formula	case	method	remark	result
the gas-phase reaction Nb(NtBu)Cl3 → Nb(NtBu)Cl2 + Cl	-	a collision-limit estimate on ωB97M(2)//PBE0-D3(BJ)	not checked against measurements	log10 of an upper bound on the high-pressure rate constant in s⁻¹ (200 °C) -30.8; log10 of an upper bound on the high-pressure rate constant in s⁻¹ (300 °C) -22.2; log10 of an upper bound on the high-pressure rate constant in s⁻¹ (400 °C) -16.2
gas-phase reaction Y(tfac)3 → Y(tfac)2 + tfac	tfac: trifluoroacetylacetonato	a collision-limit estimate on PBE0-D3(BJ)	not checked against measurements; the functionals disagree widely	log10 of an upper bound on the high-pressure rate constant in s⁻¹ (200 °C) -31.2; log10 of an upper bound on the high-pressure rate constant in s⁻¹ (300 °C) -22.1; log10 of an upper bound on the high-pressure rate constant in s⁻¹ (400 °C) -15.7
gas-phase reaction S(NEt2)2 → S(NEt2) + NEt2	-	a collision-limit estimate on ωB97M-V//PBE0-D3(BJ)	not checked against measurements	log10 of an upper bound on the high-pressure rate constant in s⁻¹ (200 °C) -1.1; log10 of an upper bound on the high-pressure rate constant in s⁻¹ (300 °C) 2.6; log10 of an upper bound on the high-pressure rate constant in s⁻¹ (400 °C) 5.2
gas-phase reaction Cu(nacnac)(C2Me2) → Cu(nacnac) + butyne	C2Me2: 2-butyne, butyne: 2-butyne, nacnac: N,N'-dimethyl-2,4-pentanediiminato	a collision-limit estimate on ωB97M-V//PBE0-D3(BJ)	not checked against measurements	log10 of an upper bound on the high-pressure rate constant in s⁻¹ (200 °C) 6.5; log10 of an upper bound on the high-pressure rate constant in s⁻¹ (300 °C) 8.6; log10 of an upper bound on the high-pressure rate constant in s⁻¹ (400 °C) 10.1
gas-phase reaction BBr3(NCMe) → BBr3 + MeCN	NCMe: acetonitrile	a collision-limit estimate on CCSD(T)//PBE0-D3(BJ)	not checked against measurements; at the collision or kT/h limit	log10 of an upper bound on the high-pressure rate constant in s⁻¹ (200 °C) 13.0; log10 of an upper bound on the high-pressure rate constant in s⁻¹ (300 °C) 13.1
gas-phase reaction Si(OMe)3(dmp) → Si(OMe)3 + dmp	dmp: 3-dimethylaminopropyl	a collision-limit estimate on r2SCAN-D4//PBE0-D3(BJ)	not checked against measurements	log10 of an upper bound on the high-pressure rate constant in s⁻¹ (200 °C) -18.0; log10 of an upper bound on the high-pressure rate constant in s⁻¹ (300 °C) -11.1; log10 of an upper bound on the high-pressure rate constant in s⁻¹ (400 °C) -6.3
gas-phase reaction Ge(nBu)Cl3 → GeCl3 + nBu	-	a collision-limit estimate on PBE0-D3(BJ)	not checked against measurements	log10 of an upper bound on the high-pressure rate constant in s⁻¹ (200 °C) -13.8; log10 of an upper bound on the high-pressure rate constant in s⁻¹ (300 °C) -7.8; log10 of an upper bound on the high-pressure rate constant in s⁻¹ (400 °C) -3.6
gas-phase reaction TeH(SMe) → TeH + SMe	-	a collision-limit estimate on r2SCAN-D4//PBE0-D3(BJ)	not checked against measurements; spin-orbit coupling is treated only roughly	log10 of an upper bound on the high-pressure rate constant in s⁻¹ (200 °C) -5.0; log10 of an upper bound on the high-pressure rate constant in s⁻¹ (300 °C) -1.3; log10 of an upper bound on the high-pressure rate constant in s⁻¹ (400 °C) 1.4